First-principles data

Bi2Ge2O7 [C2/m] | r²SCAN | calculated energy gap 2.43 eV
CuBe35Se36 [Cm] | r²SCAN | bulk modulus 61 GPa
Ge32OSe31 [Pm-3m] | r²SCAN | calculated energy gap 0.00 eV
Pr2ScSi2 [P4/mbm], (211) surface | r²SCAN | surface energy γ 1.22 J m-2
NbMo2Ga2 [P4/mbm] | r²SCAN+rVV10 | E_f -0.16 eV per atom
GdZnAl [P63/mmc] | r²SCAN+rVV10 | volumetric mass density 6.66 g/cc | formation energy ΔEcp relative to the most competing phases 16 meV/atom | E_coh 3.71 eV per atom | N(EF) 0.43 per eV per atom
ScZr7N8 [C2/m] | r²SCAN+rVV10 (remark: 99% if the elements aren't told apart) | percentage area of the main crystallographic form in the equilibrium habit 65.7 %
wurtzite InSb [P63mc], (21-30) surface | r²SCAN+rVV10 | surface energy γ 0.50 J m-2
Pd3Se4 [R-3m] | r²SCAN+rVV10 | volumetric mass density 7.74 g/cc | formation energy ΔEcp relative to the most competing phases 67 meV/atom | E_coh 3.74 eV per atom | N(EF) 0.36 per eV per atom
Ge4TeSe3 [R3m], H_i | r²SCAN+rVV10, against HSE06's band edges | min(ET − EV, EC − ET) for the deepest defect level 0.09 eV | donor level below the CBM 0.28 eV | acceptor level position above Ev 0.09 eV | formation energy of interstitial H⁺ with the Fermi level at the valence band maximum 1.48 eV
La4Ir2I3 [P-3m1] | r²SCAN+rVV10 | atomic volume 33.1 Å³ per atom
Hf2CdC [P63/mmc] | r²SCAN | total magnetic moment per atom 0.00 μB per atom
RbEr2Cu3Se5 [Cmcm], (001)-oriented surface | r²SCAN | surface energy γ 0.39 J m-2
TbWO4Br [P-1] | r²SCAN | shear modulus 23 GPa | elastic modulus (E) 58 GPa
Sc2MgSi2 [P4/mbm], (001)-oriented surface | r²SCAN (remark: on the Sc side of (001), next to Sc) | Ea(CH4(g) dissociative adsorption, r2SCAN) 0.433 eV | CH4 dissociation barrier relative to the adsorbed molecule at the r2SCAN level 0.52 eV | CH4 dissociation TS energy (r2SCAN) 0.43 eV | r2SCAN energy of CH4 fragments coadsorbed on neighboring sites -1.59 eV
Ta3O6N [Cm] | evGW0 | calculated energy gap 3.78 eV